Simulation summary

Cs3FeO4 in Fmm2 was studied in r2SCAN+U, where its magnetic moment per atom equals 0.0 μ_B/atom.

rhombohedral K$_{2}$Co(CO$_{3}$)$_{2}$ in R-3m was studied in r²SCAN, where its ρ$_{calc}$ equals 3.24 g cm⁻³, its energy relative to competing phases equals 8 meV/atom and its cohesive energy per atom equals 5.18 eV per atom.

Within r2SCAN+U, orthorhombic TlCo$_{2}$F$_{6}$ in Imma is found to have a magnetic moment per atom of 0.1 μ_B/atom.

tetragonal Li$_{2}$SrGe$_{2}$ in I4/mmm was studied in r²SCAN, where its ρ$_{calc}$ equals 3.75 g cm⁻³, its energy relative to competing phases equals 29 meV/atom, its cohesive energy per atom equals 3.05 eV per atom and its density of states at the Fermi level equals 0.34 per eV per atom.

Na3As-type lithium phosphide was studied in HSE06, where its calculated energy band gap equals 1.3 eV.

Within r²SCAN, LuVB4 in Cmmm, no. 65 is found to have a modulus of rigidity of 210.1 GPa and a Young's modulus of elasticity of 479 GPa.

anti-Ruddlesden–Popper Ca4As2O in I4/mmm was studied in DD-r2SCANH with spin-orbit coupling, where its calculated energy band gap equals 2.2 eV.

orthorhombic Cd$_{3}$AsAt$_{3}$ in Amm2 was studied in r2SCAN+rVV10, where its cell volume per atom equals 40 Å^3/atom.

rhombohedral thorium pyrophosphate (ThP$_{2}$O$_{7}$) in R-3m was studied in r²SCAN, where its ρ$_{calc}$ equals 3.50 g cm⁻³, its energy relative to competing phases equals 25 meV/atom and its cohesive energy per atom equals 6.20 eV per atom. As measured, ThP2O7 (α, cubic, Pa-3) has a density of 4.06 g/cm³ (powder).

Within r2SCAN+rVV10, monoclinic Zr$_{3}$N$_{3}$ICl$_{3}$ in C2/m is found to have an E$_{f}$ of -1.9 eV per atom.

orthorhombic dicobalt arsenide (Co$_{2}$As) in Amm2 was studied in r²SCAN, where its calculated energy band gap equals 0.0 eV.

Within r²SCAN, orthorhombic Rb$_{2}$O$_{3}$(ClO$_{4}$) in Imm2 is found to have a ρ$_{calc}$ of 3.16 g cm⁻³, an energy relative to competing phases of 48 meV/atom and a cohesive energy per atom of 2.96 eV per atom.